Q: What does r2SCAN+rVV10 give for YCsI4 in C2/c, monoclinic?
A: The shortest Y–I bond length is 2.95 Å and the shortest Cs–I bond length is 3.72 Å.

Task: estimate the r2SCAN+rVV10 result for Sn2ZrSe4 in Pbam, orthorhombic.
Answer: shortest Zr–Se bond length 2.71 Å and shortest Sn–Se bond length 2.72 Å

Q: What does r2SCAN+U give for NiMnSe2O8 in P-3m1, trigonal?
A: The shortest Se–O bond length is 1.61 Å, the shortest Ni–O bond length is 2.05 Å and the shortest Mn–O bond length is 2.29 Å.

Q: What does r2SCAN+rVV10 give for C10H17NO5S in C2, monoclinic?
A: The shortest H–O bond length is 0.98 Å, the shortest H–N bond length is 1.03 Å, the shortest C–H bond length is 1.08 Å, the minimum C–C interatomic distance is 1.39 Å and the shortest O–S bond length is 1.45 Å.